Task: estimate the DFT (PBEsol) result for a neutral O monovacancy (next to 2 Cr and 4 Mg) in magnesium vanadium chromium oxide Mg$_6$VCrO$_8$ [P4/mmm, #123] (32-atom cell, from the pure elements).
Answer: ΔE$_f$ 5.45 eV